DFT results

We ran DFT-r2SCAN on monoclinic Cu2HgSiSe3S (Cm, monoclinic) and found that its computed band gap is 0.37 eV.
When triclinic MgHg2Cd8RhS12 (P1, triclinic) is calculated with r²SCAN+rVV10, the density is 5.12 g/cm³, the energy above competing phases is 102 meV/atom and the cohesive energy is 3.02 eV/atom.
When a (10-1)-oriented triclinic CuAlMo2O8 surface (P-1, triclinic) is calculated with DFT-r2SCAN, the surface energy is 0.26 J/m2.
When Ba4As2Se (I-42d) is calculated with DFT-r2SCAN, the magnetic moment is 0.00 μB/atom.